- AgPbBiF8 (I-4, tetragonal), start: HSE06: G0W0@HSE06 (with r²SCAN's spin-orbit coupling added) lowest direct HSE06+G0W0 bandgap with SOC 3.57 eV, minimum direct gap minus fundamental gap (G0W0 on HSE06, with spin-orbit coupling) 0.05 eV
- NaTlO (P21/m, monoclinic), start: HSE06: G0W0@HSE06 (with r²SCAN's spin-orbit coupling added) lowest direct HSE06+G0W0 bandgap with SOC 3.18 eV, minimum direct gap minus fundamental gap (G0W0 on HSE06, with spin-orbit coupling) 0.81 eV
- TlBO3 (R-3c, rhombohedral), start: HSE06: G0W0@HSE06 (with r²SCAN's spin-orbit coupling added) lowest direct HSE06+G0W0 bandgap with SOC 3.55 eV, minimum direct gap minus fundamental gap (G0W0 on HSE06, with spin-orbit coupling) 0.55 eV